First-principles data

pristine Mo(110) compared with an amorphous Si3N4 surface carrying 4.3 NH2 and 4.3 NH groups per nm², initial uptake of MoCl5 after the inhibitor pinacolborane (100 Pa; a full layer wherever it stays), precursor at 10 Pa by transition-state theory on optB88-vdW//r²SCAN+rVV10 (no better than guessing on published processes) (remark: r2SCAN+rVV10 missed its lab check on sticking probabilities; first steps on ideal surfaces, not a film's selectivity; one patch of a glass that a learned potential made; the limits are for a further step that takes 1 s or no time; the slab has a lower form; this approach missed its lab check on selectivity; uptake on Mo(110) is rough; uptake on Si3N4 is rough) -> minimum log10 ratio of the uptake rate on Mo(110) to that on Si3N4 at 400 °C 0.2, minimum log10 ratio of the uptake rate on Mo(110) to that on Si3N4 at 550 °C -2.2, upper limit of the log10 uptake-rate ratio Mo(110)/Si3N4 at 400 °C 4.3, upper limit of the log10 uptake-rate ratio Mo(110)/Si3N4 at 550 °C 0.8